Calculated properties

Calculations on the reaction O-H* + Ta(NtBu)(NEt2)3 → O-Ta(NtBu)(NEt2)2* + HNEt2 (first ligand exchange) on a-HfO2 with 6.7 OH/nm² (surface supercell of 1.19 nm²) with r2SCAN+rVV10 (remark: one patch of a glass that a learned potential made; other bonds change too) yield a length of the new Ta-O bond in the product of 1.89 Å.

Calculations on the reaction O-Ta(NMe2)4* + H2O → O-Ta(NMe2)3(OH)* + HNMe2 (co-reactant's ligand exchange; following O-H* + Ta(NMe2)5 → O-Ta(NMe2)4* + HNMe2; the grafted Ta is bonded to one O and one OH of the surface) on amorphous Ta2O5 with 4.7 OH per nm² (1.27 nm² cell) with r2SCAN+rVV10 (remark: one patch of a glass that a learned potential made) yield a length of the new Ta-O bond in the product of 2.02 Å and a length of the new H-O bond in the product of 1.00 Å.

With r2SCAN+rVV10, we obtain for the reaction Ta(NtBu)(NEt2)3 → Ta(NtBu)(NEt2)2* + NEt2* (dissociative adsorption) on bare α-Al2O3(0001) (simulation cell of area 1.37 nm²) a length of the new Ta-O bond in the product of 2.08 Å and a length of the new N-Al bond in the product of 1.83 Å.